crystal  symmetry  system  method  result
NaRhSe₂  R3̄m  neutral Se on the Rh site, 28-atom cell  r2SCAN meta-GGA  mean outward shift of the defect site's first shell of neighbours 0.169 Å; largest shift of a host atom 0.171 Å
Cu₅In  P6̄2m  -  HSE06 hybrid DFT  computed band gap 0.00 eV